DFT results

formula, symmetry, system, method, remark, result
tetragonal Fe-Rh-Zn-Ga compound Fe2Rh4ZnGa, "P4/mmm, #123", "(001) facet, terminated by a half layer of FeZn, with 2 Rh beneath", r2SCAN, -, μ_loc (topmost Fe atoms) 3.45 μ_B; μ_loc (topmost Rh atoms) 0.68 μ_B
trirutile lithium hexafluorogermanate, -, Ga atom occupying a Ge lattice site, r2SCAN with HSE06 band edges, further charges may be stable, photoluminescence linewidth at 300 K for recombination of a conduction-band electron with the defect in charge state 0 0.89 eV
monoclinic hafnium oxide, "P21/c, #14", C-vacancy pair (C_O–V_O), HSE06, C_O–v_O(+8) may not be converged; the host may rearrange around C_O(+6); C_O(+6) may not be converged, binding energy for Fermi level at the host's own trapped hole's level (positive means attraction) -2.37 eV
orthorhombic Rh2B (rhodium boride), "Pnma, #62", "neutral B-site vacancy, B-rich", r2SCAN, -, formation energy E_f 1.76 eV
monoclinic Gd4Al4O11 (gadolinium aluminum oxide), "Pm, #6", "(001) facet, terminated by 2 O, with Gd and Al2O beneath, from the bulk band edges", r2SCAN, -, EA 2.63 eV
monoclinic palladium sulfate, "C2/c, #15", "C atom occupying an O lattice site, 8f lattice site located at 0.17, 0.06, 0.79", HSE06, -, ε(+/2+) − E_v 0.14 eV; E_c − ε(+/2+) 3.01 eV; ε(0/+) − E_v 0.70 eV; E_c − ε(0/+) 2.46 eV
tetragonal MnPd5S (manganese palladium sulfide), "P4/mmm, #123", "(101) facet, terminated by a half layer of Pd, with Pd and Pd beneath", r2SCAN, -, outward relaxation of surface Pd atoms relative to the slab center -0.25 angstrom
triclinic PtTeBr2, "P-1, #2", -, r2SCAN+rVV10, -, E_form -0.40 eV/atom